Computed values

formula, symmetry, method, result
cubic Cu3 Ge1, "Pm-3m, cubic", r2SCAN, Cu-site V_zz -2.66 ×10²¹ V/m²; EFG asymmetry (Cu) 0.00; magnitude of the Cu quadrupole coupling constant 14.1 MHz; frequency of the uppermost Cu NQR line 7.06 MHz; Ge-site V_zz 0.00 ×10²¹ V/m²
monoclinic Cl8 Cu2 Li1 Rb3, "C2/m, monoclinic", r²SCAN+rVV10 shifted to the HSE06 gap, calculated absorption onset energy minus bandgap 0.02 eV; direct optical absorption onset E_onset at 10 μm⁻¹ 2.25 eV; direct optical absorption coefficient α at λ = 589 nm 0.00 per μm; photovoltaic efficiency limit of a 0.5 μm film from direct optical transitions 17.6 %
tetragonal Mg1 Rh4 Y5, "P4/mmm, tetragonal", r2SCAN, "ħω_p (intraband, unscreened) 3.94 eV; minimum unscreened plasma energy over polarizations 3.30 eV; energy of the lowest-lying plasmon 11.31 eV; localised surface plasmon Q factor (−ε_1/ε_2) for 633 nm light 0.43; opaque-surface solar absorptance α_sol 41 %; visible light transmission (VLT) through a 10 nm film 44 %"
cubic Ge1 Ta1, "P213, cubic", r2SCAN, DOS at E_F with SOC 0.31 per eV per atom
tetragonal Ga1 La2 Pd3 Si4, "P-4m2, tetragonal", r2SCAN, resistivity–mean free path product along the worst axis 46.8 ×10⁻¹⁶ Ω m²
orthorhombic Ca1 Pd1 Sn1, "Pnma, orthorhombic", r2SCAN, resistivity–mean free path product along the worst axis 30.9 ×10⁻¹⁶ Ω m²
Sn3TeS2, Immm, r²SCAN+rVV10, Re ε_r at 633 nm wavelength 8.6; imaginary part of the dielectric function at 633 nm 37
cubic Cl6 Hg2 Tl1 U1, "Fm-3m, cubic", r²SCAN+U, shortest U–Cl distance 2.53 Å; shortest Tl–Cl distance 3.17 Å; shortest Hg–Cl distance 4.05 Å
rhombohedral Ni1 Y2 Zn16, "R3m, rhombohedral", r2SCAN, reflection dip wavelength λ_dip 570 nm; reflectivity at the bottom of the spectral dip 54 %
rhombohedral Ca3 N8 W1 Zr3, "R-3m, rhombohedral", r²SCAN shifted to the HSE06 gap, calculated absorption onset energy minus bandgap 0.71 eV; direct optical absorption onset E_onset at 10 μm⁻¹ 2.59 eV; direct optical absorption coefficient α at λ = 589 nm 2.1 per μm; photovoltaic efficiency limit of a 0.5 μm film from direct optical transitions 15.2 %
orthorhombic Ag2 Ir1 La3, "Cmmm, orthorhombic", r2SCAN, Ag 4d PDOS per atom integrated over occupied states 9.7; Ag 4d-band center vs. E_F (occupied states) -5.13 eV
orthorhombic Ag1 Hf1 S4 Tm1, "Imma, orthorhombic", r2SCAN, electron band mass 0.42 m₀